Calculated properties

Within r²SCAN+U, triclinic Cu2V3(P5TeO20)(PO4) [P1] is found to have a nearest-neighbour P–O distance of 1.50 Å, a nearest-neighbour V–O distance of 1.83 Å, a nearest-neighbour Cu–O distance of 1.93 Å and a nearest-neighbour O–Te distance of 1.98 Å.
Within r2SCAN, Sr2NiGa3Ge4 [P-4m2] is found to have a nearest-neighbour Ga–Ge distance of 2.54 Å, a nearest-neighbour Ni–Ge distance of 2.55 Å and a nearest-neighbour Sr–Ni distance of 3.32 Å.